A neutral native Au interstitial (Auᵢ) in Al₄Au₄Ba₃ (No. 121) (33-atom supercell) was studied in DFT-PBEsol, where its density of states N(E) averaged over approximately EF ± 0.4 eV equals 0.551 states/eV per atom.